DFT results

We ran HSE06 hybrid DFT on Ca on Ga's site next to interstitial Li in β-Ga2O3 in C2/m (in its lowest form at each charge) (remark: the supercell may bias an open shell's anisotropy; not checked against measurements) and found that its sensitivity of the defect formation energy to biaxial tensile strain in the (001) plane, charge state +1, electron chemical potential at the VBM is -396 meV/% and its rate of change of formation energy with axial tensile strain, stress applied along [100] only, charge +1, electron chemical potential at the valence band maximum is -158 meV/%.
We ran r2SCAN meta-GGA on Mg on Al's site next to Y on Al's site in α-Al2O3 in R-3c (in its lowest form at each charge) (remark: the supercell may bias an open shell's anisotropy; not checked against measurements) and found that its formation energy sensitivity to equibiaxial tensile strain in the (001) plane for the defect with charge 0, ∂E_form/∂ε is -518 meV/%, its strain derivative of the defect formation energy for uniaxial stress along [100] (tensile strain positive), charge state 0, minimum over defect orientations is -215 meV/% and its strain derivative of the defect formation energy for uniaxial stress along [100] (tensile strain positive), charge state 0, maximum over defect orientations is -159 meV/%.
When P on Si's site next to a vacancy of Si in α-quartz SiO2 in P3221 (in its lowest form at each charge) is calculated with r2SCAN meta-GGA (remark: depends on the cell's size; the supercell may bias an open shell's anisotropy; not checked against measurements), the sensitivity of the defect formation energy to biaxial tensile strain in the (001) plane, charge state +1, electron chemical potential at the VBM is -63 meV/%, the strain derivative of the defect formation energy for uniaxial stress along [100] (tensile strain positive), charge state +1, E_F at the VBM, minimum over defect orientations is -120 meV/% and the upper limit over orientations of the formation energy vs. tensile strain slope, uniaxial stress along [100], charge +1, Fermi energy at the valence band edge is 26 meV/%.
When a Ni substitutional on Mg (NiMg) in magnesia (MgO) in Fm-3m (lowest-energy configuration for each charge state) is calculated with DD-r2SCAN (remark: the supercell may bias an open shell's anisotropy; not checked against measurements), the min. slope of formation energy vs. (001) biaxial tensile strain across orientational variants of the defect, q = -1, E_F = VBM is -112 meV/%, the max. slope of formation energy vs. (001) biaxial tensile strain across orientational variants of the defect, q = -1, E_F = VBM is -42 meV/%, the strain derivative of the defect formation energy for uniaxial stress along [110] (tensile strain positive), charge state -1, E_F at the VBM, minimum over defect orientations is -53 meV/% and the upper limit over orientations of the formation energy vs. tensile strain slope, uniaxial stress along [110], charge -1, Fermi energy at the valence band edge is -20 meV/%.
We ran DD-r2SCAN on a fluorine divacancy (VF–VF) in α-calcium fluoride (lowest-energy configuration for each charge state) (remark: the supercell may bias an open shell's anisotropy; not checked against measurements) and found that its min. slope of formation energy vs. (001) biaxial tensile strain across orientational variants of the defect, q = -1, E_F = VBM is -88 meV/%, its max. slope of formation energy vs. (001) biaxial tensile strain across orientational variants of the defect, q = -1, E_F = VBM is -74 meV/%, its strain derivative of the defect formation energy for uniaxial stress along [110] (tensile strain positive), charge state -1, E_F at the VBM, minimum over defect orientations is -36 meV/% and its upper limit over orientations of the formation energy vs. tensile strain slope, uniaxial stress along [110], charge -1, Fermi energy at the valence band edge is -13 meV/%.
When the complex formed by a N substitutional on O and a Ta substitutional on Sn (NO–TaSn) in rutile stannic oxide in P42/mnm (lowest-energy configuration for each charge state) is calculated with DD-r2SCAN (remark: the pair may not be bound; the supercell may bias an open shell's anisotropy; not checked against measurements), the sensitivity of the defect formation energy to biaxial tensile strain in the (001) plane, charge state +1, electron chemical potential at the VBM is -50 meV/% and the rate of change of formation energy with axial tensile strain, stress applied along [100] only, charge +1, electron chemical potential at the valence band maximum is -10 meV/%.
When Fe in an interstitial position (Fe_i) in monoclinic hafnium dioxide (lowest-energy configuration for each charge state) is calculated with r2SCAN meta-GGA (remark: the supercell may bias an open shell's anisotropy; not checked against measurements), the sensitivity of the defect formation energy to biaxial tensile strain in the (001) plane, charge state +3, electron chemical potential at the VBM is -139 meV/% and the rate of change of formation energy with axial tensile strain, stress applied along [100] only, charge +3, electron chemical potential at the valence band maximum is 5 meV/%.
We ran r2SCAN meta-GGA on Mg on Hf's site next to W on Hf's site in HfZrO4 in Pc (an ordered alloy, in its lowest form at each charge) (remark: the supercell may bias an open shell's anisotropy; not checked against measurements) and found that its sensitivity of the defect formation energy to biaxial tensile strain in the (001) plane, charge state -2, electron chemical potential at the VBM is 28 meV/% and its rate of change of formation energy with axial tensile strain, stress applied along [100] only, charge -2, electron chemical potential at the valence band maximum is 54 meV/%.